Calculated properties

We ran RPBE on Mn diffusion along the coincidence interface of Ru(0001) with Ti-terminated TiN(111) (matched at 16:13 surface cells, rotated by 13.9°, TiN strained by 0.3% and 0.3%) (remark: the same calculation in r2SCAN missed its lab check; an idealized interface) and found that its segregation energy from its most stable site in bulk Ru (negative if bound) is -0.10 eV.

We ran optB86b-vdW on r2SCAN geometries on Pd migration by the vacancy mechanism in HfC (space group Fm-3m) (on C's site, paired with a vacancy of C, rich limits set by the pure elements or spontaneous vacancies, ignoring other compounds) (remark: the same calculation in r2SCAN missed its lab check; diffusion in real samples may be far faster) and found that its activation energy of diffusion with equilibrium vacancies (Hf-rich) is 3.44 eV and its activation energy of diffusion with equilibrium vacancies (C-rich) is 4.86 eV.

When Y migration by the vacancy mechanism in RhSi (space group Pnma) (on Rh's site, paired with a vacancy of Rh, axes b < a < c) is calculated with DFT-r2SCAN, the Bader charge of Y (in the lowest state) is 1.71 e, the magnetic moment of Y (in the lowest state) is 0 μB, the relaxation volume (in the lowest state) is 6.2 Å³, the shortest Y-Rh distance (in the lowest state) is 2.70 Å and the shortest Y-Si distance (in the lowest state) is 2.86 Å.

We ran DD-PBE0 on interstitial H in amorphous In-Ga-Zn oxide (In:Ga:Zn = 1:3:2) (168-atom sample no. 3) (remark: a learned potential made the glass; the activation energy is too high, to judge by measurements) and found that its long-range migration barrier from the deepest site (charge +1) is 1.62 eV.